DFT results

Pd3TlH (#221), neutral Pd vacancy (VPd), cell size N_atoms = 40
functional: vdW-DF-C09
density of states within about 0.4 eV of the Fermi level: 0.138 states/eV per atom

Nb4AsP3 (#25), neutral As vacancy (VAs) (site 1 of 2), 32-atom supercell, elemental reference states
functional: vdW-DF3-opt2
remark: doubtful: it includes the strain energy of another functional's geometry
defect formation energy: 3.8 eV